| Compound | Symmetry | System | Functional | Remark | Result |
|---|---|---|---|---|---|
| Na₃BiSe₄ | I4̄2m, #121 | - | PBEsol | - | computed direct gap Eg,dir 0.874 eV |
| YScGe₂ | Amm2, #38 | - | SevenNet-0 (machine-learned potential) | - | min. optical phonon freq. at Γ (imag. as negative) 34.03 1/cm |
| InAl₃P₃Sb | Pmm2, #25 | +1.5% biaxial strain in the (001) plane | PBEsol | - | ΔE vs. the undeformed cell 3.159 meV/atom; mean in-plane stress σ∥ (positive = tensile) 1.472 GPa |
| HfTiN₂S | I4mm, #107 | - | PBEsol | - | atomic volume 18.1 Å3/atom |
| Mg₃HgS₄ | Cmmm, #65 | - | SevenNet-l3i5 (machine-learned potential) | doubtful: the cell is unstable against strain in DFT | Voigt–Reuss–Hill shear modulus 27.23 GPa; Hill-averaged Young's modulus 72.71 GPa; ν_VRH 0.335; polycrystalline P-wave velocity 5.024 km/s; transverse elastic wave velocity in the polycrystal 2.501 km/s; Debye temperature ΘD from the average sound velocity 312.2 K |
| TaV₃Ge₂C₂ | P3m1, #156 | - | r2SCAN | - | ab-plane electron-phonon resistivity at room temperature 30.73 μΩ cm; phonon-limited electrical resistivity ρc at room temperature 49.22 μΩ cm; electron-phonon coupling parameter 0.532; conduction-electron mean free path at room temperature 4.652 nm |
| Y3MgPt4Sb4 | P-43m | - | HSE06 | - | computed bandgap 0.00 eV |
| CuCd₂GaTe₄ | I4̄2m, #121 | - | B3LYP | - | computed direct gap Eg,dir 1.333 eV |
| RbGaH | R3̄m, #166 | - | MACE-MPA-0 (machine-learned potential) | doubtful: it relaxed to a cell whose proportions differ from the given one's by over 8%; without LO-TO splitting | ω_max(Γ) 1299 1/cm |
| BaLaCu2Ge2 | P4mm | - | r2SCAN | - | resistivity ρ at 300 K 54.6 μΩ cm |
| ZnHg₃S₄ | R3m, #160 | - | HSE06 | - | computed bandgap 0.82 eV |
| BeHg₃S₂Se₂ | Fmm2, #42 | -1% biaxial strain in the (001) plane | PBEsol | doubtful: the gap is so narrow that the bands may be crossed or inverted | computed bandgap 0.14 eV |